First-principles data

## Cd2 Mg3 S3 Se3 Zn1 [Cm, no. 8], -1.5% uniaxial strain parallel to [010]
GLLB-SC results
reciprocal of the direction-averaged inverse hole effective mass: 0.519 m_e

## stannite Cu2HgGeS4 [I-42m], +0.75% biaxial strain in the (001) plane
SevenNet-0+D3(BJ) (machine-learned potential) results
remark: without LO-TO splitting
maximum zone-center phonon frequency (no LO-TO splitting): 352 cm⁻¹

## Ga4 O3 [P2_1/m, no. 11]
PBE+D3(BJ) results
density of states within about 0.4 eV of the Fermi energy: 0.108 states/eV per atom

## B2 In1 N2 P1 [Imm2, no. 44]
DFT-PBE results
density of states within about 0.2 eV of the Fermi energy: 0.084 states/eV per atom

## 4H-silicon carbide [P6_3mc, no. 186], (0001) biaxial strain, ε = -1.2%
DFT-PBEsol results
theoretical smallest direct gap: 3.189 eV
measured: unstrained SiC (cubic, F-43m): smallest direct gap 6.0 eV (300 K)

## Co2 Ni1 Se4 [Fd-3m, no. 227], same cell size and shape as NiCo2S4
DFT-r2SCAN results
density of states within about 0.4 eV of the Fermi energy: 0.334 states/eV per atom

## C1 Hf2 N2 V1 [Immm, no. 71], (001) biaxial strain, ε = -2.4%
DFT-PBE results
remark: doubtful
cell length a: 3.115 Å
b-axis lattice constant: 4.285 Å
unit-cell edge length c: 9.678 Å
ρ: 11.52 g/cm^3
mean nearest-neighbor separation: 2.143 Å
d_min(N–first shell): 2.143 Å

## VPO5 (vanadyl phosphate) [C2/c, no. 15]
DFT-r2SCAN results
remark: doubtful
reciprocal of the direction-averaged inverse hole effective mass: 2.624 m_e

## Al2 P3 [C2/m, no. 12]
TPSS results
density of states within about 0.2 eV of the Fermi energy: 0.142 states/eV per atom

## Ge1 Si1 [P-3m1, no. 164]
DFT (LDA) results
V/N: 20.6 Å3/atom

## Al1 In2 Sb3 [Imm2, no. 44], same cell size and shape as Ga2AlSb3
DFT-PBEsol results
effective mass of electrons: 0.29 m_e

## Co2 Fe6 Ni3 Pt1 [Pm, no. 6], (001) biaxial strain, ε = +1.2%
SevenNet-0 (machine-learned potential) results
V/N: 11.8 Å3/atom